Formula & Symmetry & Theory & Remark & net magnetization [Bohr magnetons per atom] \\
\hline
AsTe$_{2}$Zr$_{2}$ & R$\bar{3}$m & r2SCAN+rVV10 & - & 0.00 \\
CuLaPb & P6$_{3}$mc & DFT-r2SCAN & - & 0.00 \\
BaCs$_{2}$KrO$_{2}$ & R$\bar{3}$m & rev-vdW-DF2 & - & 0.00 \\
NO$_{2}$PtRh & P2$_{1}$/c & DFT-r2SCAN & - & 0.00 \\
OsTa$_{2}$ & P4/nmm & DFT-r2SCAN & - & 0.00 \\
Br$_{2}$MoO$_{2}$ & Cc & r2SCAN+D4 & - & 0.00 \\
AlHSiSr & P3m1 & r2SCAN+rVV10 & - & 0.00 \\
HfTe$_{2}$ & P6$_{3}$mc & r2SCAN+D4 & - & 0.00 \\
La$_{6}$O$_{12}$Th & C2/m & DFT-r2SCAN & - & 0.00 \\
F$_{8}$SnTh & Pm & r2SCAN+rVV10 & - & 0.00 \\
Tb2W2Si2C & C2/m & DFT-PBEsol & 4f moments left out & 0.00 \\
Si$_{2}$YZr & Pmn2$_{1}$ & DFT-r2SCAN & - & 0.00 \\
TiTa2O7 & I-4m2 & r2SCAN+rVV10 & - & 0.00 \\
AuErIn & P$\bar{6}$2m & DFT-r2SCAN & 4f moments left out & 0.00 \\
NdTmS3 & Cmcm & DFT-r2SCAN & 4f moments left out & 0.00 \\
Al$_{2}$BLaRu$_{2}$ & P4/mmm & DFT-r2SCAN & - & 0.00 \\